Simulation summary

compound  space group  case  functional  average outward movement of the atoms coordinating the defect site [angstrom]  maximum host-atom displacement [angstrom]
WRuGe2  Fm-3m, no. 225  neutral W on the Ru site (W_Ru), 32-atom simulation cell  r2SCAN  0.071  0.189
MoCu3Se4  P-43m, no. 215  neutral Cu on the Se site (Cu_Se), 32-atom simulation cell  r2SCAN  -0.109  0.199
NaCl-type ytterbium(III) phosphide  -  neutral missing P atom (V_P), 32-atom simulation cell  r2SCAN  0.125  0.125
Ta4W3Ru  Pmmm  neutral Ta vacancy (next to 8 W), 32-atom cell  r2SCAN  -0.044  0.058